Computed values

r2SCAN meta-GGA run on amorphous InGaZnO4 (cooled at 3 K/ps), O atom (bonded to 1 In, 1 Ga and 2 Zn; to 1 In, 1 Ga and 1 Zn without the defect; 3.87 Å from the defect) at an O vacancy holding two H (charge +2; as one H on metal and a hydroxyl; the missing O was bonded to 2 In, 1 Ga and 1 Zn; nearest metals Ga at 1.9 Å, Zn at 2.1 Å, In at 2.3 Å, In at 2.5 Å and Zn at 3.3 Å) (remark: such values missed their lab check; a learned potential made the glass; the sign means little, as η is near 1) finished: ¹⁷O quadrupolar coupling constant C_Q = 4.11 MHz, EFG asymmetry parameter η = 0.91